Computed values

HSE06 on r2SCAN geometries run on amorphous indium gallium zinc oxide with an atomic ratio of In:Ga:Zn = 2:1:1, Zn atom (bonded to 4 O; 2.72 Å from the defect) at an O vacancy (charge +2; the missing O was bonded to 3 In; nearest metals In at 2.2 Å, In at 2.5 Å, Ga at 2.7 Å, Zn at 2.7 Å and Zn at 2.8 Å) (remark: such values missed their lab check; a learned potential made the glass; includes a lasting rearrangement of the glass) finished: quadrupole coupling C_Q of ⁶⁷Zn = 28.3 MHz